DFT results

We ran PET-MAD-S 1.6 (machine-learned potential) on the (0001) surface plane of Li3Bi intermetallic in P6_3/mmc (thickness t = 17.0 Å) and found that its surface energy σ is 0.39 J m-2.
We ran DFT (PBEsol) on the (110) surface of zinc-blende MgSe in F-43m (8.4 Å film) and found that its VBM depth below vacuum is 6.33 eV.
We ran DFT (LDA) on a sheet of Ge2SSe in P21/m (4 layers) and found that its conduction band minimum below the vacuum level is 3.91 eV.
We ran DFT (PBE) on the (10-10) surface of SiC in P63/mmc (4.9 Å film) and found that its conduction band minimum below the vacuum level is 5.72 eV. In the lab, SiC (6H, P63mc) shows an electron affinity of 3.7 eV (300 K).
When Pb3S2Se in P-3m1 is calculated with DFT (PBE) (remark: without LO-TO splitting), the highest phonon wavenumber at q = 0 (without LO–TO splitting) is 220 1/cm.
When Ga3Al3As2N4 in Cm is calculated with DFT (PBEsol), the electron effective mass m* is 0.16 m_e.
When a neutral Re vacancy in WReO6 in P4/mmm (32-atom cell, from the pure elements) is calculated with DFT (LDA) (remark: doubtful), the E_form is 14.62 eV.
We ran TPSS on a neutral In antisite on the Ga site in a sheet of ordered In0.5Ga0.5Se (32-atom supercell, referenced to the pure elements) (remark: doubtful: it includes the strain energy of another functional's geometry) and found that its E_form is 0.13 eV.